When Ni-site Sn at the [1-10] symmetric tilt Σ3 (112) grain boundary in CsCl-type NiAl (energetically preferred site, 0.80 nm² of boundary area per solute atom) is calculated with r²SCAN, the nearest Ni neighbor distance of the Sn solute is 2.47 Å, the nearest Al neighbor distance of the Sn solute is 2.63 Å and the Voronoi volume of the Sn solute is 14.0 Å3.